Calculated properties

Task: estimate the HSE06-D3(BJ)//r2SCAN+rVV10 result for the etch step (*Ge)2(*GeBr)GeBr + Cl(g) → (*Ge)2GeBrCl + *GeBr• (Cl• breaking the Ge-Ge dimer bond) on (2×1)-reconstructed Ge(100) carrying one Br on every dimer atom (surface area of 1.28 nm² per cell) (remark: this method missed its lab check on barriers; a barrierless path may exist; its electronic state is in doubt; semilocal DFT tends to lower or remove radicals' barriers).
Answer: activation energy from the initial state -0.07 eV and effective barrier, defined as the largest rise from any state to a later state 0.00 eV

Task: estimate the PBEsol on rescaled r2SCAN geometries result for a free-standing 0.8 nm diameter [110] nanowire of Al2Sc [Fd-3m] (15 atoms per repeat, as Al10Sc5, 300 K, current along the wire) (remark: not checked against measurements).
Answer: G_ball 2.10 G₀, ballistic conductance per unit area 0.324 ×10¹⁵ S/m², Sharvin conductance per unit area relative to the bulk value 0.595, conductivity normalised by its bulk value at the same constant τ 0.328 and ratio of majority-spin to total ballistic conductance 43 %

Q: What does GGA-PBEsol give for single-layer CuBiP₂Se₆ with the CuInP₂S₆ structure (polar-start relaxation, P pointing up) (remark: not checked against measurements; another form is lower than the polar one)?
A: The lattice constant is 6.497 Å, the thickness from atomic positions (z_max − z_min) is 3.53 Å, the out-of-plane 2D polarization (positive upward) is 2.87 pC/m and the voltage of the top-side vacuum with respect to the bottom-side vacuum is 0.325 V.

Q: What does r2SCAN + T-matrix and Boltzmann transport give for As replacing In (As_In) in IGZO [R3m, rhombohedral] (ordered cell, neutral defect density 1e20 cm⁻³) (remark: this method missed its lab check; the real, disordered material conducts heat much less well)?
A: The c-axis lattice thermal conductivity κ_L at 300 K is 15.4 W m⁻¹ K⁻¹.

Task: estimate the r²SCAN result for O-site vacancy in the amorphous phase of In₂O₃ (E_F at the CBM, referenced to ½O₂) (remark: a learned potential made the glass; not checked against measurements).
Answer: std. dev. over samples of E_f at the most stable site, charge +2 0.13 eV

Task: estimate the GGA-PBEsol result for the band of the C-C stretch of CH3 bonded to C (mixed with the Si-O stretch of O bonded to C and Si; O-C stretch of CH2 bonded to C and O; one mode per cell) at the reacting site after the step O-H* + SiMe3(OEt) → O-SiMe2(OEt)* + CH4 on Q³ α-cristobalite SiO₂(101) surface (4.9 SiOH nm⁻²) (in-plane cell area of 1.6 nm²) (remark: the product may have lower forms).
Answer: average length of the bonds undergoing the stretching vibration 1.506 Å

Q: What does ωB97M-V/SMD//B3LYP-D4 give for the H₃PO₄/H₃O⁺ pathway for Si–N cleavage of the SiO_xN_y model cluster Si(OSiH₃)(NH₂)₂-NHSiH₃ in water (explicit solvation by 3 extra waters, 1 molar etchant in preassociated form, associative channel) (remark: this method missed its lab check)?
A: The complexation free energy at 25 °C (reactant complex minus separated reactants) is -9.6 kJ/mol, the Gibbs energy of activation Δ‡G for TS1 measured from the isolated reactants (formation of the Si-O bond, 25 °C) is -5.6 kJ/mol, the relative free energy ΔG of the adduct IM1 at 25 °C (separated reactants taken as zero) is -71.5 kJ/mol, the free energy of the second transition state (formation of the Si–O bond) relative to the isolated reactants at 25 °C is -37.4 kJ/mol, the relative Gibbs energy of the adduct INT2 (25 °C, separated reactants as zero) is -65.8 kJ/mol and the TS3 free energy referenced to the free reactants (H transfer, 25 °C) is -60.1 kJ/mol.

Q: What does ωB97M-V//ωB97X-D3(BJ) give for the gas-phase dissociative electron attachment e⁻ + SeH(NHtBu) → Se(NHtBu) + H⁻ (remark: not checked against measurements)?
A: The 0 K thermochemical limit for the reaction is 1.95 eV.

Q: What does HISS give for Sb on Ga's site in zinc-blende GaAs [F-43m] (net spin 1 μB at charge +1 and 0 μB at charge 0) (remark: such barriers missed their lab check, and real ones can be far lower)?
A: The classical e⁻ capture barrier (CCD curve crossing, q_initial = +1) is 0.14 eV, the Marcus electron-capture barrier, q = +1 is 0.07 eV, the ΔE_b for hole capture, q = 0 (classical, from potential energy curves along the configuration coordinate) is 2.15 eV and the hole capture barrier from Marcus theory (initial charge state 0) is 2.12 eV.

Task: estimate the collision-limit rate theory on ωB97M-V//ωB97X-D3(BJ) result for the vapor-phase ligand metathesis of TiH₂Br₂ with BH₃ giving TiH₃Br and BH₂Br (remark: not checked against measurements; no saddle was found, and the real rate may be far lower; the pair may be trapped as a complex).
Answer: log10 of an upper bound on the fraction of collisions that lead to reaction at 100 °C in the high-pressure limit -15.4, log10 of an upper bound on the fraction of collisions that lead to reaction at 200 °C in the high-pressure limit -12.1, log10 of an upper bound on the fraction of collisions that lead to reaction at 300 °C in the high-pressure limit -9.9 and log10 of an upper bound on the fraction of collisions that lead to reaction at 400 °C in the high-pressure limit -8.3

Q: What does HISS give for Ge on Si's site next to interstitial H in 4H-SiC [P63mc] (on the quasi-cubic site of Si, net spin 1 μB at charge 0 and 0 μB at charge -1) (remark: one charge is never the lowest (negative U); the pair isn't bound at some charges; such barriers missed their lab check, and real ones can be far lower)?
A: The classical e⁻ capture barrier (CCD curve crossing, q_initial = 0) is 0.70 eV, the Marcus electron-capture barrier, q = 0 is 0.63 eV and the hole capture barrier from Marcus theory (initial charge state -1) is 0.16 eV.

Q: What does r2SCAN+rVV10 give for a C atom (in C4H12NSi; bonded to 3 H and N; C-N 1.47 Å) of reacted SiMe2(NMe2)2 (split into C4H12NSi (on Ta) and C2H6N (on Ta)) on bare θ-TaN(0001), ending in Ta (adsorbate coverage of 1.12 per nm²) (remark: the surface is metastable, as it has a lower form; other products may be lower)?
A: The minimum bond distance r_min(C–H) is 1.09 Å, the length of the longest carbon–hydrogen bond is 1.10 Å and the height above the topmost non-hydrogen atom of the adsorbate-free surface is 3.1 Å.

Task: estimate the LAK on r2SCAN geometries result for an In atom (bonded to 6 O; 2.91 Å from the defect) (the higher in coupling of 2 such) at interstitial H (charge +1; as a hydroxyl; nearest metals Ga at 2.4 Å, In at 2.6 Å, Ga at 2.6 Å, In at 2.9 Å and In at 2.9 Å) in amorphous In-Ga-Zn-O (In:Ga:Zn = 3:1:1) (remark: such values missed their lab check, which had only other elements; a learned potential made the glass).
Answer: C_Q (e²qQ/h) of ¹¹⁵In -187 MHz

Task: estimate the HSE06-D3(BJ) on r2SCAN+rVV10 geometries result for an antiparallel bilayer of MoGe2N4 in AbBcBbA AcCbCcA stacking (sites labeled bottom to top, uppercase for anions and lowercase for cations) (remark: not checked against measurements; sensitive to the layer spacing, which this method didn't relax).
Answer: ΔE relative to AbBcBbA BaAcAaB stacking 130.12 meV per unit cell

Q: What does r²SCAN give for a Si DB (N_3 back-bonds) with added F near the Si₃N₄/GaN(1-100) interface (5.0 Å deep in a-Si₃N₄, measured from interface 2) (remark: one site in one model; the site was built around H, so may be tight; a lower structure may be missing; not checked against measurements)?
A: The E_b (>0 bound) vs. interstitial F at 4.7 Å in a-Si₃N₄, E_F = E_VBM(GaN) is 2.08 eV, the E_bind(F) referenced to F interstitial 4.7 Å deep in a-Si₃N₄, E_F = (E_V + E_C)/2 of GaN, positive for binding is 2.08 eV and the binding energy of F relative to an interstitial F 4.7 Å into the amorphous Si₃N₄, E_F at the conduction-band minimum of GaN (positive = bound) is 2.08 eV.

Task: estimate the HSE06 ΔSCF result for a Si atom (bonded to 2 Si at 2.37 to 2.50 Å and 1 Ge at 2.42 Å; 2.0 Å from the defect's centre; 2.1 Å into the Si0.5Ge0.5 from the interface) at a Ge vacancy (charge -1; spin moment 1 μB; 3.5 Å into the Si0.5Ge0.5 from the interface) in a stack of fully strained Si₀.₅Ge₀.₅ epilayer on (001)-oriented silicon (remark: atoms' shifts narrowly missed their lab check; one small model of the interface; the mean of any spin-split line; includes a move of the unpaired electrons, which photoemission may not show; the frozen core made Si's shifts 12% too large in test molecules).
Answer: Si 2p core-level shift relative to the same atom in the defect-free structure -0.12 eV